DFT results

Si(001)-2×1 with all other surface sites capped by H, band of the twist of GeH2 bonded to two Si (mixed with the wag of GeH2 bonded to two Si; one mode per cell) at the reacting site before the step Cl* + H* → HCl(g) (with one atom from each of two neighbouring top atoms that aren't dimerised (SiH-Cl and GeH-H); each site atom also has an outer H), 2.4 nm² cell; rev-vdW-DF2 (remark: not checked against measurements); infrared intensity (per cell, field normal to the surface) 0.0 km/mol
α-cristobalite SiO2(101) with 4.9 single silanols per nm², band of the Si-O stretch of O bonded to Hf and Si (mixed with the Hf-O stretch of O bonded to Hf and Si; motion of the slab's own bonds; one mode per cell) at the reacting site after the step O-HfCl3* + H2S → O-HfCl2(SH)* + HCl (earlier: HfCl4 binds at O-H and loses Cl as HCl), 1.6 nm² cell; GGA-PBEsol (remark: not checked against measurements; the product may have lower forms); infrared intensity (per cell, field normal to the surface) 280 km/mol